DFT results

CuAg₄ (space group Cmcm) by HSE06 → calculated E_g 0.00 eV
Pb₂RuLiO₆ (space group P2₁/c), S substitutional on O (site 3 of 3), site fraction 1/24 by HSE06 → density of states within about 0.4 eV of the Fermi energy 0.089 states/eV per atom, spin polarization around the Fermi energy 33.86 %, M_tot per cell 6.041 μ_B, maximum atom-resolved spin moment 1.502 μ_B
ordered CdS₀.₂₅Se₀.₇₅ (space group Amm2), neutral missing Cd atom (next to 4 Se), pure-element reservoirs, 32-atom supercell by r²SCAN+D3(BJ)-ATM (remark: doubtful: it includes the strain energy of another functional's geometry) → defect formation enthalpy ΔH_f 3.90 eV
Cr3Si-type SnMo₃, Hf substitutional on Mo, site fraction 1/24 by PBEsol → energy of substitution -0.69 eV
Nb₂TaGe₆ (space group C222) by r²SCAN → V/N 16.1 A^3/atom
AgAu₃ (space group I4/mmm), (100) facet, slab thickness = 6.1 Å by HSE06 → calculated E_g 0.00 eV
CuAgF₆ (space group R3̄), (112̄0) facet, slab thickness = 5.2 Å by HISS → CBM depth below vacuum 8.74 eV
AgSc₅S₈ (space group F4̄3m) by LDA (remark: doubtful: it includes the strain energy of another functional's geometry) → E_f -1.81 eV per atom
PdAg2 (space group I4/mmm), (001) surface, 11.8 Å film by r²SCAN → density of states within about 0.2 eV of the Fermi energy 0.349 states/eV per atom
Sr3Ga2As4 (space group C2/c), neutral Ga vacancy, 36-atom cell by HSE06 → calculated widest band gap in the vicinity of the Fermi level 0.566 eV, calculated electronic gap between occupied and empty levels 0.407 eV, M_tot per cell 1 μ_B, maximum atom-resolved spin moment 0.338 μ_B
WP2 (space group Cmc21), Sr substituting for W, 1 in 12 by r²SCAN → density of states within about 0.4 eV of the Fermi energy 0.242 states/eV per atom
In₂CS (space group P4̄m2) by PBEsol → G_VRH 37.07 GPa, E_VRH 97.23 GPa, elastic constant C11 157.8 GPa, elastic constant C12 31.67 GPa, elastic constant C13 67.11 GPa, elastic constant C33 126.0 GPa
BiIrO₄ (space group P2₁/c) by PBEsol (remark: without LO-TO splitting) → highest phonon wavenumber at q = 0 (without LO–TO splitting) 699 cm^-1
L10 IrV (space group P4/mmm), Au substitutional on vanadium, site fraction 1/16 by r²SCAN+D3(BJ)-ATM → energy of substitution 1.71 eV
CdLiPSe₄ (space group I4̄), (100) facet, slab thickness = 15.4 Å by MGGAC → E_vac − E_VBM 6.55 eV
ZnCd₅Te₆ (space group R3), Cl substitutional on Te (site 3 of 4), site fraction 1/12 by PBEsol+D3(BJ) (remark: doubtful) → calculated widest band gap in the vicinity of the Fermi level 0.555 eV
TlSe-type InGaSe2 (space group I4/mcm), Sn substituting for Ga, 1 in 8 by PET-OMAD-S (machine-learned potential) → energy of substitution 1.22 eV
NbInO₄ (space group C2/m) by HSE06 → shortest interatomic distance 1.787 Å
HfSi2 (space group C2/c), Ca substituting for Hf, 1 in 10 by r²SCAN → energy of substitution 1.48 eV
MoW₂Ta₃ (space group P2/m), (100) facet, slab thickness = 5.6 Å by r²SCAN → calculated E_g 0.00 eV
Zr8Cu (space group I4/mmm), (001) surface, 8.4 Å film by r²SCAN → mean distance to the closest neighbouring atom 2.939 Å, separation of the film's two opposite outermost atomic planes 6.497 Å, shortest interatomic distance 2.821 Å
Ba5Bi3O (space group Fmmm), neutral Bi vacancy (site 3 of 3), 36-atom cell by r²SCAN → avg. 1NN radial relaxation around the defect (+ outward, − inward) 0.079 Å, maximum change in position of a host atom 0.236 Å
Ga₄InAu₃Ca₂ (space group P4̄m2) by r²SCAN → density of states within about 0.4 eV of the Fermi energy 0.374 states/eV per atom
A15 Mo3Al (space group Pm-3n), Bi substituting for Mo, 1 in 24 by v2-sregTM → density of states within about 0.4 eV of the Fermi energy 0.544 states/eV per atom